DFT results

According to r2SCAN, a (10-10)-oriented hexagonal BaAu$_5$ surface (space group P6/mmm, #191) (terminated by half a layer of BaAu, with Au beneath) has a Δz of surface Ba (positive away from the slab center) of -0.08 angstrom and a Δz of surface Au (positive away from the slab center) of -0.06 angstrom. At the r2SCAN level, a (1 3 1)-oriented orthorhombic YNiGe$_2$ surface (space group Cmcm, #63) (Ni-terminated, with Ge beneath) shows a Δz of surface Ni (positive away from the slab center) of -0.39 angstrom. According to r2SCAN, the (102) surface of Cd3BeS4 (space group I-42m) (ending in S over Cd3BeS2) has a Δz of surface S (positive away from the slab center) of 0.09 angstrom. According to r2SCAN, the (0001) surface of InNbS2 (space group P-6m2) (ending in half a plane of In over S) has a Δz of surface In (positive away from the slab center) of -0.75 angstrom. At the r2SCAN level, the (1 1 2) facet of tetragonal red copper oxide (Cu$_2$O) (space group I4$_1$/amd, #141) (Cu-terminated, with O beneath) shows a Δz of surface Cu (positive away from the slab center) of -0.56 angstrom. At the r²SCAN+rVV10 level, a (0001)-oriented rhombohedral ordered Sn$_{0.5}$Ge$_{0.5}$Te surface (space group R-3m, #166) (terminated by half a layer of Ge, with Te beneath) shows a Δz of surface Ge (positive away from the slab center) of -0.39 angstrom. At the r2SCAN level, the (10-10) surface of SrLaZn2Si2 (space group P-3m1) (ending in half a plane of SrLa over ZnSi) shows a Δz of surface Sr (positive away from the slab center) of -0.16 angstrom and a Δz of surface La (positive away from the slab center) of -0.16 angstrom. According to r2SCAN, the (311) surface of In3S4 (space group Fd-3m) (ending in half a plane of In over 3 S) has a Δz of surface In (positive away from the slab center) of 0.13 angstrom. According to r2SCAN, a (2 1 0)-oriented rock-salt strontium monoxide surface (space group Fm-3m, #225) (SrO-terminated, with SrO beneath) has a Δz of surface Sr (positive away from the slab center) of -0.07 angstrom and a Δz of surface O (positive away from the slab center) of -0.16 angstrom. According to r2SCAN, the (001) surface of SrPd2Ge2 (space group I4/mmm) (ending in half a plane of Sr over Ge) has a Δz of surface Sr (positive away from the slab center) of -0.28 angstrom. According to r²SCAN+rVV10, a (1 -1 1)-oriented triclinic C$_{24}$H$_{28}$B$_2$CaN$_{16}$O$_2$ surface (space group P-1, #2) (terminated by H (out of CH$_2$), with CN (out of C$_2$H$_2$N), H, C$_2$H$_2$N, CH$_2$ (out of C$_2$H$_2$N), H, C$_2$N, H, CH (out of CH$_2$) and HO beneath) has a Δz of surface H (positive away from the slab center) of 0.00 angstrom. According to r2SCAN, a (10-11)-oriented rhombohedral Al$_6$C$_3$N$_2$ surface (space group R-3m, #166) (Al-terminated, with N beneath) has a Δz of surface Al (positive away from the slab center) of -0.37 angstrom. At the r2SCAN level, the (100) surface of Au3In (space group Pmmn) (ending in Au3In over Au3In) shows a Δz of surface Au (positive away from the slab center) of 0.00 angstrom and a Δz of surface In (positive away from the slab center) of 0.23 angstrom. At the r2SCAN level, a (10-11)-oriented rhombohedral Hf$_2$GaN surface (space group R-3m, #166) (terminated by half a layer of N, with Hf beneath) shows a Δz of surface N (positive away from the slab center) of -0.18 angstrom. At the r2SCAN level, a (1 0 1)-oriented FeB-type thorium monosilicide surface (Th-terminated, with Th and Si beneath) shows a Δz of surface Th (positive away from the slab center) of -0.29 angstrom. At the r2SCAN level, a (0 0 1)-oriented monoclinic LiMo$_2$SbO$_8$ surface (space group C2/c, #15) (terminated by half a layer of LiO$_2$, with O beneath) shows a Δz of surface O (positive away from the slab center) of -0.04 angstrom and a Δz of surface Li (positive away from the slab center) of -0.21 angstrom. At the r2SCAN level, a (0 1 0)-oriented orthorhombic lithium titanium oxyphosphate surface (terminated by half a layer of Li, with O beneath) shows a Δz of surface Li (positive away from the slab center) of -0.36 angstrom. According to r2SCAN, the (100) surface of SrPdIn4 (space group Cmcm) (ending in SrPdIn4 over SrPdIn4) has a Δz of surface Pd (positive away from the slab center) of -0.14 angstrom and a Δz of surface Sr (positive away from the slab center) of 0.10 angstrom. According to r2SCAN, a (0 0 1)-oriented monoclinic Ba$_3$Zn$_4$Si$_2$ surface (space group C2/m, #12) (Zn-terminated, with Ba beneath) has a Δz of surface Zn (positive away from the slab center) of -0.32 angstrom. According to r2SCAN, a (10-12)-oriented trigonal BaCaCr$_2$O$_8$ surface (space group P-3m1, #164) (O-terminated, with CrO$_3$ beneath) has a Δz of surface O (positive away from the slab center) of -0.34 angstrom. According to r2SCAN, a (1 1 0)-oriented tetragonal Sr$_2$CoN$_2$ surface (space group I4/mmm, #139) (Sr$_2$CoN$_2$-terminated, with Sr$_2$CoN$_2$ beneath) has a Δz of surface Sr (positive away from the slab center) of -0.04 angstrom, a Δz of surface N (positive away from the slab center) of -0.09 angstrom and a Δz of surface Co (positive away from the slab center) of 0.05 angstrom. According to r2SCAN, the (310) surface of Sr2Cu(PO4)2 (space group C2/m) (ending in 2 O over O) has a Δz of surface O (positive away from the slab center) of 0.00 angstrom. At the r2SCAN level, a (0 1 1)-oriented triclinic bismuth orthoniobate surface (O-terminated, with O and O beneath) shows a Δz of surface O (positive away from the slab center) of 0.33 angstrom. According to r²SCAN+U, the (1 1 0) facet of tetragonal nickel(II) niobate (NiNb$_2$O$_6$) (space group P4$_2$/mnm, #136) (terminated by 2 O, with O beneath) has a Δz of surface O (positive away from the slab center) of -0.07 angstrom.